| compound | case | method | remark | defect density required to reduce the lattice thermal conductivity by 10% at 300 K [per cm³] | defect density required to reduce the lattice thermal conductivity by 50% at 300 K [per cm³] |
|---|---|---|---|---|---|
| cubic diamond (C) | substitutional strontium dopant, q = +1, 3 unpaired spins, without phonon-carrier scattering | HSE06 (partly with r2SCAN force constants) + T-matrix and Boltzmann transport | the same calculation in r2SCAN missed its lab check on dopants that give free carriers; leaves out scattering by the defect's spin or reorientation; from a small supercell, whose images affect the defect strongly | 1e+18 | 1.4e+19 |